Q: What does LDA give for Se substituting for O in ZnAl2O4 spinel [Fd-3m] (1 in 16) (remark: doubtful: it includes the strain energy of another functional's geometry)?
A: The substitutional energy is 6.74 eV.

Task: estimate the PBEsol result for a tin dopant on an indium site (SnIn) in Au2InSr [R-3m] (1 in 8).
Answer: substitutional energy -0.01 eV